DFT results

According to DFT-PBEsol, La-doped polar orthorhombic HfO2 (Pca2₁) with La on 12.5% of cation sites, compensating vacancies on 3.12% of O sites, and the dopants filling adjacent cation planes normal to b in turn (stress-free, Hf28La4O62 cell) has a one third of the trace of the static dielectric tensor at fixed strain of 24.7, a clamped static relative permittivity along a (long axis) of 22.2, a static relative permittivity ε_r along the b axis at constant strain of 24.7 and a static dielectric constant parallel to the polarization axis c at constant strain of 27.1.